RPBE predicts that a single Mo adatom on a single pseudomorphic layer of Ag on Ru(0001) (remark: not checked against measurements; the added element's arrangement is assumed) has an activation energy for adatom hopping along the easiest direction of 0.010 eV.
r2SCAN+rVV10 gives a single Co adatom on Cu(100) with Si in a quarter of its top layer (remark: not checked against measurements; the adatom is metastable, as it's lower once it enters or rearranges the surface; the added element's arrangement is assumed) an activation energy for adatom hopping along the easiest direction of 0.947 eV and a barrier for replacement of a surface-layer atom by the adatom (exchange process) of 0.310 eV.
GGA-PBEsol gives a Rh self-adatom on Rh(111) with 25 at.% Sb in the outermost layer (remark: not checked against measurements; the added element's arrangement is assumed) an activation energy for adatom hopping along the easiest direction of 0.167 eV.
r2SCAN+rVV10 gives a lone Ru atom adsorbed on W(110) with both in-plane lattice constants expanded by 1.5% (remark: not checked against measurements) an activation energy for adatom hopping along the easiest direction of 0.865 eV.
GGA-PBEsol predicts that an Ir self-adatom on Ir(111) with 25 at.% Al in the outermost layer (remark: not checked against measurements; the added element's arrangement is assumed) has an activation energy for adatom hopping along the easiest direction of 0.366 eV.
GGA-PBEsol gives a single Mo adatom on monolayer MoS2 under 1.5% of biaxial tension (remark: the same calculation in r2SCAN+rVV10 missed its lab check on barriers; the adatom is metastable, as it's lower once it enters or rearranges the surface; assumes that the spin changes freely along the path) an activation energy for adatom hopping along the easiest direction of 0.873 eV.
RPBE predicts that a single Zn adatom on the Ni(111) surface (remark: the same calculation in r2SCAN+rVV10 missed its lab check on barriers) has an activation energy for adatom hopping along the easiest direction of 0.055 eV.
RPBE gives an isolated F atom adsorbed on the bare Ta termination of θ-TaN(0001) (remark: the same calculation in r2SCAN+rVV10 missed its lab check on barriers) an activation energy for adatom hopping along the easiest direction of 0.383 eV.